Simulation summary

SrAs2O6 [#162], at the lattice parameters of CaAs2O6 by HSE06@PBE → calculated lowest direct band-gap energy E_dir 5.582 eV
Na2Mn3VO8 [R-3m] by PBEsol → E_f -1.87 eV atom⁻¹
Ge2Ni2O5 [#164] by vdW-DF → total magnetic moment per atom 0.31 μB per atom
In2PSb [#160], at a pressure of 4 GPa by PBE → mean atomic volume 29.0 Å3/atom
WMoS2Se2 [P3m1] by PBE+D3(BJ) → mean atomic volume 18.5 Å3/atom
Ti2CaBaO6 [#123], +2.25% shear deformation between [110] and [001] by PBEsol → avg. NN distance rNN 2.084 Å, minimum first-shell coordination distance d_min of O 1.893 Å, maximum distance from O to its first-shell neighbors 2.017 Å
Mo2CdCaO8 [#82], +0.5% (100) biaxial strain by SevenNet-l3i5 (machine-learned potential) → E_strain 0.243 meV per atom, half-trace of the in-plane stress tensor (compression negative) 0.579 GPa
titanium arsenide [#225] by LDA (remark: doubtful: it includes the strain energy of another functional's geometry) → E_f -0.90 eV atom⁻¹ [experiment: TiAs (P63/mmc): formation enthalpy -35.8 kcal/mol (298 K)]
GaIn2AlAs4 [#111], uniaxial strain ε = +0.8% along [001] by PBEsol → E_strain 0.294 meV per atom, σ (uniaxial, tension positive) 0.482 GPa
MnNaP [#129] by AM05 → total magnetic moment per atom 0.45 μB per atom
SiO2 [Ama2], +2% biaxial strain in the (100) plane by PBEsol → static εr 3.8 [experiment: unstrained SiO2 (amorphous, vitreous silica): static permittivity 3.8 (293 K)]
aluminium phosphide [#205] by HSE06 → calculated lowest direct band-gap energy E_dir 1.790 eV [experiment: AlP (F-43m): smallest direct gap 3.62 eV]
Ni3Sn2Bi2 [C2/m], +4.5% biaxial strain in the (001) plane, other dimensions held by PBEsol → density of electronic states g(E) within roughly 0.2 eV on either side of the Fermi level 0.547 states/eV per atom, E_strain 44.55 meV per atom, half-trace of the in-plane stress tensor (compression negative) 7.445 GPa
BiSbTe3 [#160], R3m ordered phase, 50% dissimilar pairs by PBE+D3(BJ) → crystallographic density Dx 7.281 g/cm³, avg. NN distance rNN 3.042 Å, cell length a 8.657 Å, unit-cell parameter c 30.09 Å
Ca2Rb2Cl5Br [#65] by LDA (VWN) (remark: doubtful) → hole effective mass (harmonic mean over directions) 1.546 m0
Li2TaNbO6 [R3] by GW (G₀W₀@PBE) → calculated lowest direct band-gap energy E_dir 5.087 eV